Calculated properties

1. Mn2Ga2Ge (P-3m1), neutral Ge interstitial, 30-atom cell, from the pure elements: vdW-DF-cx (remark: doubtful: it includes the strain energy of another functional's geometry) formation energy E_f 1.1 eV
2. Ti2MnRh2CuGa2 (P-4m2), neutral vacancy on the copper sublattice (V_Cu), 32-atom host supercell, chemical potentials taken from the elemental phases: r²SCAN formation energy E_f 0.3 eV
3. PdNiIn4 (Fmmm), neutral In interstitial, 24-atom cell, from the pure elements: r2SCAN+rVV10 (remark: doubtful: it includes the strain energy of another functional's geometry) formation energy E_f 1.3 eV
4. Ba2Ag3ZnAl4 (P-4m2), neutral vacancy on the barium sublattice (V_Ba), 40-atom host supercell, chemical potentials taken from the elemental phases: rev-vdW-DF2 (remark: doubtful: it includes the strain energy of another functional's geometry) formation energy E_f 3.0 eV
5. Mg2Ge (P31m), neutral hydrogen interstitial (H_i), 27-atom cell, Ge-rich growth conditions: r²SCAN formation energy E_f 0.4 eV
6. Zr5Pb3O (P6_3/mcm), neutral lead on the zirconium site (Pb_Zr) (17-fold site), 36-atom host supercell, chemical potentials taken from the elemental phases: r²SCAN formation energy E_f 2.2 eV
7. Cs2MgPb (Cmcm), neutral Pb-on-Mg antisite, 32-atom cell, from the pure elements: PET-OMat-S+D3(BJ) (machine-learned potential) formation energy E_f 0.2 eV
8. Hg4SiSe6 (Cc), neutral vacancy on the silicon sublattice (V_Si), 44-atom host supercell, chemical potentials taken from the elemental phases: r²SCAN formation energy E_f 3.0 eV
9. Ca2Zn6Si3 (P31m), neutral silicon on the zinc site (Si_Zn) (4-fold site), 33-atom host supercell, chemical potentials taken from the elemental phases: r²SCAN formation energy E_f 0.4 eV
10. RhPt2Bi4 (C2/m), neutral vacancy on the bismuth sublattice (V_Bi) (5-fold site), 28-atom host supercell, chemical potentials taken from the elemental phases: PBEsol formation energy E_f 2.4 eV
11. Ra2LaOsO6 (Fm-3m), neutral O vacancy, 30-atom cell, from the pure elements: HSE06 (remark: not the ground state; doubtful: it includes the strain energy of another functional's geometry) formation energy E_f 5.2 eV
12. Ba2InO3Br (P4/nmm), neutral vacancy on the oxygen sublattice (V_O) (next to 1 In), 28-atom host supercell, chemical potentials taken from the elemental phases: PBEsol formation energy E_f 4.2 eV